Calculated properties

According to TASK, a V_O complex with 2 N replacing 2 neighboring O, near the a-HfO2/a-In2O3 interface (5.4 Å from interface 1 on the amorphous HfO2 side) (remark: one site in one model; shallow levels aren't counted; a nearby site is lower; a lower state of another sort isn't counted; the defect moves or rebonds away from this site; includes a wider rearrangement of the stack) has an energetically favored charge state with the Fermi level at the top of the valence band of amorphous In2O3 of 4 e and a stable charge q with the Fermi energy at the amorphous In2O3 conduction-band edge of 2 e.